Calculated properties

Cs2PdIrO6 in P-3m1, No. 164
functional: r2SCAN
mean electron mass: 13.00 m_e

Cu7Zn2Ga2 in Imm2, No. 44
functional: r2SCAN
plasma frequency: 6.87 eV
rms Fermi velocity: 9.39 ×10⁵ m/s
resistivity times mean free path: 10.4 ×10⁻¹⁶ Ω m²
lowest plasma frequency: 5.71 eV
highest plasma frequency: 7.83 eV
resistivity times mean free path along best axis: 8.47 ×10⁻¹⁶ Ω m²

InCrSbF6 in P1, No. 1
functional: HSE06
sizes of the largest moments within atomic spheres (Cr): 3.02 μB

Ni(HSeO3)2·4H2O in C2/c
functional: r2SCAN+U+rVV10
theoretical band gap: 4.64 eV

La2Ag3AuZn4 in P-4m2, No. 115
functional: r2SCAN
plasma frequency: 4.04 eV
rms Fermi velocity: 4.18 ×10⁵ m/s
resistivity times mean free path: 14.0 ×10⁻¹⁶ Ω m²
lowest plasma frequency: 3.23 eV
highest plasma frequency: 4.39 eV
resistivity times mean free path along best axis: 11.4 ×10⁻¹⁶ Ω m²

Sr5Au2 in C2/c, No. 15
functional: r2SCAN
nearest neighbours (Sr–Au): 3.16 Å

NiRh4Pd in P4/mmm
functional: r2SCAN
elastic constant (C11): 411 GPa
elastic constant (C12): 109 GPa
elastic constant (C13): 166 GPa
elastic constant (C33): 288 GPa
elastic constant (C44): 133 GPa
elastic constant (C66): 80.9 GPa

Sc4AsP2Se in P2/m, No. 10
functional: r2SCAN
colour CIELAB (L*): 66
colour CIELAB (a*): -1
colour CIELAB (b*): -2
colour CIELAB (C*): 2